First-principles data

Formula, Space group, System, Theory, Volume [Å³/atom]
orthorhombic Mn5SiO12, Cmmm, -, r2SCAN+U, 9.0
SrZn2MoN4, Ama2, -, r²SCAN, 14.2
L12 Ni3Pd, -, -, r²SCAN, 11.7
tetragonal Ta2CoZn, P4/nmm, non-spin-polarized, r²SCAN, 14.9